Calculated properties

PBEsol predicts that Pt at the (11-21)[1-100] symmetric tilt grain boundary in hcp Ru (one solute atom per 0.84 nm²) (remark: the same calculation in r2SCAN missed its lab check) has a ΔE_seg for the most stable segregation site, bulk Ru substitutional reference (negative = attractive) of -0.13 eV.